| Compound | Symmetry | Theory | Hole mass (harmonic mean over directions) [m_e] |
|---|---|---|---|
| TaCs₂OI₅ | I4mm | DFT (LDA) | 0.593 |
| AgY₅Se₈ | I4̄ | DFT-r2SCAN | 1.456 |